Simulation summary

Crystal & Functional & Remark & Result \\
\hline
gas-phase reaction [GaBr3]2 → 2 GaBr3 & ωB97M-V//PBE0-D3(BJ) & - & ΔH_298K of dissociation 81.8 kJ/mol; reaction free energy at 298 K and 1 bar 30 kJ/mol; reaction free energy at 500 K and 1 bar -8 kJ/mol; reaction free energy at 700 K and 1 bar -47 kJ/mol \\
the gas-phase reaction [SnH2]2 → 2 SnH2 & ωB97M(2)//PBE0-D3(BJ) & not checked against measurements & ΔH_298K of dissociation 155.4 kJ/mol \\
gas-phase reaction [InH2(NH2)]2 → 2 InH2(NH2) & ωB97M(2)//PBE0-D3(BJ) & not checked against measurements & ΔH_298K of dissociation 211.1 kJ/mol \\
gas-phase reaction [BCl2(NMe2)]2 → 2 BCl2(NMe2) & ωB97M-V//PBE0-D3(BJ) & not checked against measurements & ΔH_298K of dissociation 67.5 kJ/mol; reaction free energy at 298 K and 1 bar -3 kJ/mol; reaction free energy at 500 K and 1 bar -50 kJ/mol; reaction free energy at 700 K and 1 bar -96 kJ/mol \\
gas-phase reaction [Sn(OiPr)2]2 → 2 Sn(OiPr)2 & r2SCAN-D4//PBE0-D3(BJ) & not checked against measurements & ΔH_298K of dissociation 164.1 kJ/mol \\
the gas-phase reaction [CdBr2]2 → 2 CdBr2 & PBE0-D3(BJ) & not checked against measurements & ΔH_298K of dissociation 87.0 kJ/mol; ΔS(298 K, 1 bar) for the reaction 131 J/(mol K) \\
gas-phase reaction [AlCl2(OiPr)]2 → 2 AlCl2(OiPr) & PBE0-D3(BJ) & not checked against measurements & ΔH_298K of dissociation 307.7 kJ/mol; ΔS(298 K, 1 bar) for the reaction 220 J/(mol K) \\
gas-phase reaction [Sc(OMe)3]2 → 2 Sc(OMe)3 & PBE0-D3(BJ) & not checked against measurements & ΔH_298K of dissociation 249.6 kJ/mol; ΔS(298 K, 1 bar) for the reaction 216 J/(mol K) \\
gas-phase reaction [AlMe2(OAc)]2 → 2 AlMe2(OAc) & PBE0-D3(BJ) & not checked against measurements & ΔH_298K of dissociation 121.1 kJ/mol; ΔS(298 K, 1 bar) for the reaction 180 J/(mol K) \\
the gas-phase reaction Nb2(CH3O)10 → 2 Nb(CH3O)5 & rev-vdW-DF2//PBE0-D3(BJ) & not checked against measurements & dissociation enthalpy (T = 298 K) 122.3 kJ/mol \\
gas-phase reaction [GeH2]2 → 2 GeH2 & CCSD(T)//PBE0-D3(BJ) & not checked against measurements & ΔH_298K of dissociation 188.3 kJ/mol \\
gas-phase reaction [GaCl2(NMe2)]2 → 2 GaCl2(NMe2) & ωB97M(2)//PBE0-D3(BJ) & not checked against measurements & ΔH_298K of dissociation 244.1 kJ/mol \\